DFT results

Tm-Co-Ga compound TmCo2Ga3 in Cmcm by r²SCAN, from the optical spectrum => plasma energy of the free electrons 2.91 eV
La3IrSn in Pnma by r²SCAN, from the optical spectrum => plasma energy of the free electrons 1.59 eV
Ag2Au2In in C2/c, wavelength: 248, thickness: 10 by r²SCAN, from the optical spectrum => plasma energy of the free electrons 7.03 eV
Sc<sub>5</sub>P<sub>3</sub> in P6<sub>3</sub>/mcm by r²SCAN+rVV10, from the optical spectrum => plasma energy of the free electrons 2.50 eV
Ca<sub>3</sub>Zn<sub>4</sub>Ge<sub>4</sub> in Immm, wavelength: 920, thickness: 10 by r²SCAN, from the optical spectrum => plasma energy of the free electrons 2.42 eV
Ti<sub>2</sub>TaC<sub>3</sub> in Pnma by r²SCAN, from the optical spectrum => plasma energy of the free electrons 5.28 eV
Nb<sub>5</sub>Sb<sub>4</sub> in I4/m by r²SCAN+rVV10, from the optical spectrum => plasma energy of the free electrons 2.76 eV
thorium digermanide in Cmcm by r²SCAN, from the optical spectrum => plasma energy of the free electrons 3.40 eV